compound  system  functional  remark  total energy referenced to 0.5 NaCl-type MgO plus 0.5 wurtzite-type ZnO [meV per formula unit]
coherent, periodic multilayer of rock-salt-type MgO and ZnO with layers parallel to (111)  repeating sequence of 2 then 2 cation planes, unstressed cell  HSE06 on r2SCAN+rVV10 geometries  not checked against measurements  133.1